P63mc ZnO containing 1.2×10²¹ cm⁻³ of Lu_Zn substitutional defects (2.78% of Zn sites), periodic array of neutral dopants, at the undoped r2SCAN lattice, no spin-orbit coupling / DFT-r2SCAN (remark: not checked against measurements) / free electrons per dopant: 1
3C-SiC:As (F-43m, [As] = 1.5×10²¹ cm⁻³, 3.12% of C sites), periodic array of neutral dopants, at the undoped r2SCAN lattice, no spin-orbit coupling / DFT-r2SCAN (remark: not checked against measurements) / free electrons per dopant: 1
As-doped Si3Ge (P-4m2, 2.08% of Si sites substituted, 7.5×10²⁰ cm⁻³), ordered alloy, periodic array of neutral dopants, site beside 2 Si and 2 Ge, at the undoped r2SCAN lattice, site symmetry mm2, no spin-orbit coupling / DFT-r2SCAN (remark: not checked against measurements; another form is close in energy, and other methods may prefer it) / free electrons per dopant: 1
InAs (F-43m) at a substitutional Ge doping level of 2.8×10²⁰ cm⁻³ (In-site dopant fraction x = 1.56%), periodic array of neutral dopants, at the undoped r2SCAN+rVV10 lattice, no spin-orbit coupling / LAK on r2SCAN geometries (remark: not checked against measurements) / free electrons per dopant: 1
SiGe (F-43m) with Sb on 3.12% of the Si sites (7.3×10²⁰ cm⁻³), ordered alloy, periodic array of neutral dopants, at the undoped r2SCAN lattice, no spin-orbit coupling / TASK on r2SCAN geometries (remark: not checked against measurements) / free electrons per dopant: 1
Si3Ge (P-4m2) with Sb on 12.5% of the Ge sites (1.5×10²¹ cm⁻³), ordered alloy, periodic array of neutral dopants, at the undoped r2SCAN lattice, no spin-orbit coupling / DFT-r2SCAN (remark: not checked against measurements) / free electrons per dopant: 1
3C-SiC:As (F-43m, [As] = 3.0×10²¹ cm⁻³, 6.25% of C sites), periodic array of neutral dopants, at the undoped r2SCAN lattice, no spin-orbit coupling / DFT-r2SCAN (remark: not checked against measurements) / free electrons per dopant: 1
GaAs (F-43m) at a substitutional Sn doping level of 8.1×10²⁰ cm⁻³ (Ga-site dopant fraction x = 3.7%), periodic array of neutral dopants, at the undoped r2SCAN lattice, no spin-orbit coupling / HSE06 on r2SCAN geometries (remark: not checked against measurements) / free electrons per dopant: 1 / calculated Eg (undoped host): 1.318 eV
In2O3:Si (Ia-3, [Si] = 9.5×10²⁰ cm⁻³, 3.12% of In sites), periodic array of neutral dopants, site beside 6 O, at the undoped r2SCAN lattice, site symmetry -3, no spin-orbit coupling / DFT-r2SCAN (remark: not checked against measurements; another form is close in energy, and other methods may prefer it) / free electrons per dopant: 1